- low quartz (SiO2), C replacing Si adjacent to K in an interstitial position (C_{Si}–K_{i}): PBE0 transition level above valence band (+2/+1) 1.04 eV, transition level above valence band (+1/0) 5.77 eV